- AsMg$_{2}$Pt$_{3}$ in R$\bar{3}$m, rhombohedral: rev-vdW-DF2 near-Fermi-level density of states (DOS, window half-width ≈ 0.2 eV) 0.324 states/eV per atom
- InOTi$_{2}$ in P6$_{3}$/mmc, hexagonal: HSE near-Fermi-level density of states (DOS, window half-width ≈ 0.2 eV) 0.533 states/eV per atom
- HfTe$_{6}$Ti$_{2}$ in P$\bar{3}$1m, trigonal, -3% biaxial strain in the (0001) plane: r²SCAN+rVV10 near-Fermi-level density of states (DOS, window half-width ≈ 0.2 eV) 0.413 states/eV per atom, mean in-plane normal stress in the tension-positive convention -2.823 GPa
- ZrNbSb in I4/mmm, -1% biaxial strain in the (100) plane: GGA-PBEsol near-Fermi-level density of states (DOS, window half-width ≈ 0.2 eV) 0.551 states/eV per atom, E$_{strained}$ − E$_{unstrained}$ 1.830 meV per atom, mean in-plane normal stress in the tension-positive convention -1.404 GPa